1. Cs2AgAuCl4F2 in Fmmm: GGA-PBEsol (remark: doubtful: the cell and its end members may not have kept one structure) energy relative to the composition-weighted average of Cs2AgAuF6 and Cs2AgAuCl6 in their I4/mmm forms 25.04 meV per atom